At the HSE06 level, cubic TlAt (Fm$\bar{3}$m, #225) shows a theoretical band gap of 2.29 eV.

At the HSEsol level, CuAl8 (I4/mmm) (+2% biaxial strain in the (001) plane, other dimensions held) shows a theoretical band gap of 0.00 eV.

According to B3PW91, orthorhombic BiSbO$_{2}$Se (Cmmm, #65) ((001) biaxial strain, ε = -1.5%) has a theoretical band gap of 0.83 eV.

At the B3PW91 level, rhombohedral CuGaSi$_{2}$O$_{6}$ (R3, #146) (P = 20 GPa) shows a theoretical band gap of 3.44 eV.

According to HSE06, trigonal YAg$_{3}$Sb$_{2}$ (P$\bar{3}$m1, #164) has a theoretical band gap of 0.00 eV.

According to GW (G0W0 from r²SCAN), tetragonal BaSr$_{2}$Sc$_{2}$O$_{6}$ (I4/mmm, #139) has a theoretical band gap of 3.29 eV.

According to SCAN+rVV10, trigonal AgCu$_{4}$In$_{3}$ (P3m1, #156) has a theoretical band gap of 0.00 eV.

According to PBEsol, Zr2PtNiGe2 (R3m) has a theoretical band gap of 0.85 eV.